Computed values

When chromium monogermanide (CrGe) [#198] is calculated with DFT (LDA), the density of states within about 0.2 eV of the Fermi energy is 0.961 states/eV per atom, the spin polarisation near the Fermi level is 26.75 % and the maximum local spin moment is 0.768 μB.